Computed values

Crystal	Symmetry	System	Method	Remark	Result
PdAsS	P213, no. 198	crystal structure from r2SCAN	DFT-PBEsol	-	product ρλ of resistivity and mean free path (constant mean free path) 20.0 ×10⁻¹⁶ Ω m²
CuYP2	P4/nmm, no. 129	crystal structure from r2SCAN	LAK	-	product ρλ of resistivity and mean free path (constant mean free path, along a) 13.3 ×10⁻¹⁶ Ω m²; product ρλ of resistivity and mean free path (constant mean free path, along c) 347 ×10⁻¹⁶ Ω m²; product ρλ of resistivity and mean free path (constant mean free path, from the conductivity's mean over directions) 19.6 ×10⁻¹⁶ Ω m²
Ni2Lu3Ge3	Cmcm, no. 63	relaxed using the r2SCAN functional, a the shortest axis and c the longest	DFT-r2SCAN	-	product ρλ of resistivity and mean free path (constant mean free path, along a) 21.2 ×10⁻¹⁶ Ω m²; product ρλ of resistivity and mean free path (constant mean free path, along b) 30.4 ×10⁻¹⁶ Ω m²; product ρλ of resistivity and mean free path (constant mean free path, along c) 43.8 ×10⁻¹⁶ Ω m²; product ρλ of resistivity and mean free path (constant mean free path, from the conductivity's mean over directions) 29.1 ×10⁻¹⁶ Ω m²
CaGe	Cmcm	r2SCAN structure, axes c < a < b	DFT-PBEsol	-	product ρλ of resistivity and mean free path (constant mean free path, along a) 28.3 ×10⁻¹⁶ Ω m²; product ρλ of resistivity and mean free path (constant mean free path, along b) 44.6 ×10⁻¹⁶ Ω m²; product ρλ of resistivity and mean free path (constant mean free path, along c) 16.8 ×10⁻¹⁶ Ω m²; product ρλ of resistivity and mean free path (constant mean free path, from the conductivity's mean over directions) 25.6 ×10⁻¹⁶ Ω m²
Y4C5	Pbam	r2SCAN structure, axes c < a < b	DFT-r2SCAN	-	product ρλ of resistivity and mean free path (constant mean free path, along a) 26.1 ×10⁻¹⁶ Ω m²; product ρλ of resistivity and mean free path (constant mean free path, along b) 23.8 ×10⁻¹⁶ Ω m²; product ρλ of resistivity and mean free path (constant mean free path, along c) 16.3 ×10⁻¹⁶ Ω m²; product ρλ of resistivity and mean free path (constant mean free path, from the conductivity's mean over directions) 21.2 ×10⁻¹⁶ Ω m²
MgNi6Ge6	P6/mmm	r2SCAN structure	LAK	-	product ρλ of resistivity and mean free path (constant mean free path, along a) 20.2 ×10⁻¹⁶ Ω m²; product ρλ of resistivity and mean free path (constant mean free path, along c) 8.28 ×10⁻¹⁶ Ω m²; product ρλ of resistivity and mean free path (constant mean free path, from the conductivity's mean over directions) 13.7 ×10⁻¹⁶ Ω m²
L10 PtZn	P4/mmm	r2SCAN structure	DFT-PBEsol	-	product ρλ of resistivity and mean free path (constant mean free path, along a) 13.0 ×10⁻¹⁶ Ω m²; product ρλ of resistivity and mean free path (constant mean free path, along c) 7.92 ×10⁻¹⁶ Ω m²; product ρλ of resistivity and mean free path (constant mean free path, from the conductivity's mean over directions) 10.7 ×10⁻¹⁶ Ω m²
ullmannite-type NiSbSe	-	crystal structure from r2SCAN	r²SCAN with spin–orbit coupling	-	product ρλ of resistivity and mean free path (constant mean free path) 22.8 ×10⁻¹⁶ Ω m²
L12 SnPt3	-	crystal structure from r2SCAN	r²SCAN with spin–orbit coupling	the lattice has imaginary phonons at 295 K in one or more functionals	product ρλ of resistivity and mean free path (constant mean free path) 37.0 ×10⁻¹⁶ Ω m²
Lu3Ge4	Cmcm, no. 63	relaxed using the r2SCAN functional, a the shortest axis and c the longest	DFT-r2SCAN	-	product ρλ of resistivity and mean free path (constant mean free path, along a) 22.3 ×10⁻¹⁶ Ω m²; product ρλ of resistivity and mean free path (constant mean free path, along b) 35.3 ×10⁻¹⁶ Ω m²; product ρλ of resistivity and mean free path (constant mean free path, along c) 25.6 ×10⁻¹⁶ Ω m²; product ρλ of resistivity and mean free path (constant mean free path, from the conductivity's mean over directions) 26.7 ×10⁻¹⁶ Ω m²
Li3Ga2	R-3m	r2SCAN structure	DFT-r2SCAN	-	product ρλ of resistivity and mean free path (constant mean free path, along a) 14.5 ×10⁻¹⁶ Ω m²; product ρλ of resistivity and mean free path (constant mean free path, along c) 18.0 ×10⁻¹⁶ Ω m²; product ρλ of resistivity and mean free path (constant mean free path, from the conductivity's mean over directions) 15.5 ×10⁻¹⁶ Ω m²
InAg2Y	Fm-3m, no. 225	crystal structure from r2SCAN	DFT-r2SCAN	-	product ρλ of resistivity and mean free path (constant mean free path) 16.4 ×10⁻¹⁶ Ω m²